DFT results

BaPdZn2Ga in Imm2 by DFT-r2SCAN -> interband ε2 (0.5 eV) 45, interband ε2 (0.75 eV) 33, interband ε2 (1 eV) 39, interband ε2 (1.25 eV) 34, interband ε2 (1.5 eV) 22, interband ε2 (2 eV) 12
Fe2CoZn in P4/mmm by DFT-r2SCAN -> interband ε2 (3 eV) 13, interband ε2 (5 eV) 5.1
RhP in Pnma by DFT-r2SCAN -> interband ε2 (0.5 eV) 44, interband ε2 (0.75 eV) 29, interband ε2 (1 eV) 16, interband ε2 (1.25 eV) 13, interband ε2 (1.5 eV) 11, interband ε2 (2 eV) 12
Sr2Rh2Zn15 in R-3m by DFT-r2SCAN -> interband ε2 (0.5 eV) 126, interband ε2 (0.75 eV) 86, interband ε2 (1 eV) 57, interband ε2 (1.25 eV) 40, interband ε2 (1.5 eV) 26, interband ε2 (2 eV) 19
ordered YGa1.5Al1.5 in R-3m by DFT-r2SCAN -> interband ε2 (3 eV) 16, interband ε2 (5 eV) 7.5
PdPtAg4 in Pmmm by DFT-r2SCAN -> interband ε2 (3 eV) 9.0, interband ε2 (5 eV) 4.4
Ti4InGe7 in I-4m2 by DFT-r2SCAN -> interband ε2 (0.5 eV) 40, interband ε2 (0.75 eV) 47, interband ε2 (1 eV) 38, interband ε2 (1.25 eV) 36, interband ε2 (1.5 eV) 29, interband ε2 (2 eV) 30
La2Pd3Zn2 in Cmcm by DFT-r2SCAN -> interband ε2 (3 eV) 13, interband ε2 (5 eV) 6.2
TaFeCo in Imma by DFT-r2SCAN -> interband ε2 (0.5 eV) 86, interband ε2 (0.75 eV) 64, interband ε2 (1 eV) 46, interband ε2 (1.25 eV) 43, interband ε2 (1.5 eV) 37, interband ε2 (2 eV) 26
BaPtInSn2 in Imm2 by DFT-r2SCAN -> interband ε2 (0.5 eV) 63, interband ε2 (0.75 eV) 48, interband ε2 (1 eV) 30, interband ε2 (1.25 eV) 25, interband ε2 (1.5 eV) 21, interband ε2 (2 eV) 17
Zr3Ni8Cu in R3m by DFT-r2SCAN -> interband ε2 (3 eV) 15, interband ε2 (5 eV) 9.3
BaLaTe2 in P63/mmc by r2SCAN+rVV10 -> interband ε2 (3 eV) 3.3, interband ε2 (5 eV) 7.6
CuTeSe4 in P2/c by r2SCAN+rVV10 -> interband ε2 (0.5 eV) 28, interband ε2 (0.75 eV) 15, interband ε2 (1 eV) 9.5, interband ε2 (1.25 eV) 16, interband ε2 (1.5 eV) 18, interband ε2 (2 eV) 18
Gd3NiSi2 in Pnma by DFT-r2SCAN -> interband ε2 (0.5 eV) 32, interband ε2 (0.75 eV) 28, interband ε2 (1 eV) 23, interband ε2 (1.25 eV) 22, interband ε2 (1.5 eV) 19, interband ε2 (2 eV) 16
Ca2Rh4Sn3 in Cmce by DFT-r2SCAN -> interband ε2 (3 eV) 9.4, interband ε2 (5 eV) 6.3
Mg3PdAu in Cmcm by DFT-r2SCAN -> interband ε2 (3 eV) 6.5, interband ε2 (5 eV) 2.8